Task: estimate the scalar-relativistic MP2 result for an isolated Nb⁰–Tc⁰ atom pair (lowest electronic state found, relative to the separated-atom limit) (remark: not checked against measurements; less sure, as one determinant describes the pair poorly; far from CCSD(T), as second order isn't enough).
Answer: two-body interaction energy at 1.4 Å separation 12.30 eV, two-body interaction energy at 1.5 Å separation 2.119 eV, two-body interaction energy at 1.6 Å separation -4.279 eV and two-body interaction energy at 1.8 Å separation -10.33 eV

Q: What does scalar-relativistic MP2 give for an isolated Ni⁰–Sr⁰ atom pair (lowest electronic state found, relative to the separated-atom limit) (remark: not checked against measurements)?
A: The two-body interaction energy at 0.35 Å separation is 4691.7 eV, the two-body interaction energy at 0.4 Å separation is 3261.8 eV, the two-body interaction energy at 0.45 Å separation is 2342.3 eV, the two-body interaction energy at 0.5 Å separation is 1707.6 eV, the two-body interaction energy at 0.6 Å separation is 962.5 eV and the two-body interaction energy at 0.7 Å separation is 540.1 eV.

Q: What does scalar-relativistic CCSD(T) give for an isolated Li⁰–Zr⁰ atom pair (lowest electronic state found, relative to the separated-atom limit) (remark: not checked against measurements)?
A: The two-body interaction energy at 0.1 Å separation is 8293.3 eV, the two-body interaction energy at 0.125 Å separation is 5736.3 eV, the two-body interaction energy at 0.15 Å separation is 4149.9 eV, the two-body interaction energy at 0.2 Å separation is 2406.4 eV, the two-body interaction energy at 0.25 Å separation is 1554.1 eV and the two-body interaction energy at 0.3 Å separation is 1077.0 eV.

Q: What does scalar-relativistic r²SCAN give for an isolated pair of neutral F and Ba atoms (lowest electronic state found, relative to the separate atoms) (remark: not checked against measurements)?
A: The two-body interaction energy at 0.2 Å separation is 8941.6 eV, the two-body interaction energy at 0.25 Å separation is 5501.0 eV, the two-body interaction energy at 0.3 Å separation is 3642.8 eV, the two-body interaction energy at 0.35 Å separation is 2537.6 eV, the two-body interaction energy at 0.4 Å separation is 1803.7 eV and the two-body interaction energy at 0.45 Å separation is 1301.1 eV.

Task: estimate the scalar-relativistic MP2 result for an isolated pair of neutral V and Tc atoms (lowest electronic state found, relative to the separate atoms) (remark: not checked against measurements; less sure, as one determinant describes the pair poorly; far from CCSD(T), as second order isn't enough).
Answer: two-body interaction energy at 1.2 Å separation 23.91 eV, two-body interaction energy at 1.3 Å separation 8.246 eV, two-body interaction energy at 1.4 Å separation -0.652 eV, two-body interaction energy at 1.5 Å separation -7.005 eV and two-body interaction energy at 1.6 Å separation -9.960 eV

Task: estimate the scalar-relativistic LDA result for an isolated pair of neutral Cl and Tc atoms (lowest electronic state found, relative to the separate atoms) (remark: not checked against measurements).
Answer: two-body interaction energy at 0.25 Å separation 7883.1 eV, two-body interaction energy at 0.3 Å separation 5197.6 eV, two-body interaction energy at 0.35 Å separation 3619.2 eV, two-body interaction energy at 0.4 Å separation 2534.5 eV, two-body interaction energy at 0.45 Å separation 1805.0 eV and two-body interaction energy at 0.5 Å separation 1324.0 eV

Task: estimate the scalar-relativistic CCSD(T) result for an isolated Be⁰–Se⁰ atom pair (lowest electronic state found, relative to the separated-atom limit) (remark: not checked against measurements).
Answer: two-body interaction energy at 0.35 Å separation 813.5 eV, two-body interaction energy at 0.4 Å separation 594.7 eV, two-body interaction energy at 0.45 Å separation 435.6 eV, two-body interaction energy at 0.5 Å separation 320.4 eV, two-body interaction energy at 0.6 Å separation 180.1 eV and two-body interaction energy at 0.7 Å separation 107.8 eV

Q: What does scalar-relativistic ωB97M-V give for an isolated pair of neutral Ca and Hg atoms (lowest electronic state found, relative to the separate atoms) (remark: not checked against measurements)?
A: The two-body interaction energy at 1.3 Å separation is 52.20 eV, the two-body interaction energy at 1.4 Å separation is 36.32 eV, the two-body interaction energy at 1.5 Å separation is 25.73 eV, the two-body interaction energy at 1.6 Å separation is 18.57 eV, the two-body interaction energy at 1.8 Å separation is 9.971 eV and the two-body interaction energy at 2 Å separation is 5.554 eV.